Task: estimate the r2SCAN-D4/SMD//B3LYP-D4 result for the aqueous cleavage of the Si-C bond of SiF3-C6H5 (a cluster model of a low-k film, as made or after a plasma) by F⁻ (3 additional explicit H₂O, etchant at 1 mol L⁻¹, alternative pathway (associative) rather than the lowest found) (remark: this method missed its lab check; rough, as a constrained structure stands in for a saddle).
Answer: Δ‡G at 25 °C (greatest increase from the reactants or any preceding local minimum) 103.8 kJ/mol

Q: What does DD-PBE0 on HSE06 geometries give for Cu_Zn-N_O in wurtzite zinc oxide [P63mc] (charge -1, spin 1/2, about C3v symmetry, nucleus: Zn with 4 O at 1.95 to 1.98 Å, 3.25 Å from the atom with the most spin, mean of 3 alike) (remark: the isotropic part lacks core polarization)?
A: The a_iso(⁶⁷Zn) is 1.95 MHz and the ⁶⁷Zn anisotropic hyperfine constant b (A∥ = a + 2b) is 0.32 MHz.

Task: estimate the DD-PBE0 on HSE06 geometries result for Y_Hf-H_i in hafnon (hafnium silicate) (charge -1, spin 1/2, about C1 symmetry, nucleus: Y with 8 O at 2.22 to 2.41 Å and 1 H at 2.71 Å, part of the defect, 2.71 Å from the atom with the most spin) (remark: this charge is never the stable one; the isotropic part lacks core polarization).
Answer: ⁸⁹Y isotropic hyperfine coupling constant 2.66 MHz and ⁸⁹Y dipolar hyperfine coupling constant T (A∥ = A_iso + 2T) 0.03 MHz

Task: estimate the r2SCAN molecular dynamics result for the recoil ejection of SiF from the surface of initially bare β-Si3N4(10-10), then modified (added HF: 0.8 per nm²) (one run with SiF recoiling as a unit at an initial 15.37 eV along the outward normal, bound to the surface by 3 Si–N bonds, its Si starting 1.58 Å below the uppermost atom, 1.32 nm² supercell at 0 K).
Answer: magnetic moment enclosed by the atom-centred spheres of the SiF at a simulation time of 96.31 fs 0.28 μ_B

Task: estimate the HSE06 on r2SCAN geometries result for a single Rh impurity atom in glassy SiOₓ with x = 1.75 (charge state +2, EF at midgap, averaged over the lowest-energy site of each cell) (remark: not checked against measurements; the glass is a bond-switching model).
Answer: insertion energy relative to an isolated Rh atom 0.90 eV

Q: What does r²SCAN give for Sc at the coincidence interface of Cu(111) with N-terminated TiN(111) (one solute atom per 0.66 nm², matched at 4:3 surface cells, rotated by 30°, TiN strained by -2.4% and -2.4%) (remark: this method missed its lab check; an idealized interface, with no sites tried inside the TiN; the two sides sheared, so it depends on the coverage)?
A: The Rice-Wang strengthening energy per solute atom (positive = strengthening, negative = embrittling), solute remaining on the Cu surface is 1.91 eV and the W_sep(segregated) − W_sep(clean), solute on the Cu free surface is 0.46 J m⁻².

Task: estimate the HSE06 on r2SCAN geometries result for an O atom (bonded to 3 In and 1 Ga; 2.65 Å from the defect) at interstitial H (charge -1; as H on metal; nearest metals In at 1.8 Å, Ga at 2.3 Å, Ga at 2.5 Å, In at 3.0 Å and In at 3.1 Å) in amorphous indium-gallium oxide (1:2 In:Ga) (remark: such values missed their lab check; a learned potential made the glass; usually not the lowest form at this charge; the sign means little, as η is near 1).
Answer: ¹⁷O quadrupolar coupling constant C_Q -2.57 MHz

Task: estimate the r²SCAN result for the H_i defect in cubic calcium fluoride (spin-polarized, total moment 1 μB at charge state 0 and 0 μB at charge state -1) (remark: one charge is never the lowest (negative U); such values missed their lab check).
Answer: full width at half maximum of the emission band at 0 K for electron capture at charge 0 0.70 eV and PL band width W(0 K) for hole capture by the -1 state 0.72 eV

Task: estimate the r²SCAN result for Hf_In-Mg_In in c-indium oxide (0 charge state, on two indium sites, one coordinated by 6 O at 2.13 to 2.23 Å and the other by 6 O at 2.18 Å).
Answer: QTAIM charge of a single O atom 3.6 Å away from the defect centre -1.32 e, QTAIM charge of a single In atom 4.3 Å away from the defect centre 1.92 e, QTAIM charge of a single In atom 4.4 Å away from the defect centre 1.92 e and QTAIM charge of a single In atom 4.9 Å away from the defect centre 1.92 e

Q: What does optB88-vdW//rev-vdW-DF2 give for the decomposition of surface-bound N2O to surface-bound NO and N on Mo(110) with 1.8 coadsorbed CH2CHCHCH2 per nm² (slab area 1.12 × 10⁻¹⁴ cm² per cell) (remark: the same calculation in rev-vdW-DF2 missed its lab check on clean surfaces' barriers; the layer has a lower arrangement that the search missed; the layer rearranges into a higher form than its reference, and a lower one may exist)?
A: The ETS relative to the gas-phase reactant is -2.54 eV.

Task: estimate the HSE06 ΔSCF on r2SCAN+rVV10 geometries result for a C atom (bonded to 3 H and N; one of 6 alike) of intact adsorbed Al(NMe2)3 on (0001)-oriented α-Al2O3 with its surface hydroxylated to 15.3 bridging OH per nm² (adsorbate coverage of 0.73 per nm²) (remark: its lab check passed, but had no case like this).
Answer: C 1s binding energy (referenced to the vacuum level of the adsorbate-free surface, calibrated to one measured line) 289.24 eV

Q: What does transition-state theory with Eckart tunneling on r2SCAN-D4//ωB97X-D3(BJ) give for the gas-phase protolysis SiF4 + CH3CH2OH → SiF3OCH2CH3 + HF (remark: the same calculation in ωB97M-V missed its lab check on rates)?
A: The log10(k∞/cm³ molecule⁻¹ s⁻¹) at 100 °C is -23.1, the log10(k∞/cm³ molecule⁻¹ s⁻¹) at 200 °C is -21.3, the log10(k∞/cm³ molecule⁻¹ s⁻¹) at 300 °C is -20.0 and the log10(k∞/cm³ molecule⁻¹ s⁻¹) at 400 °C is -19.1.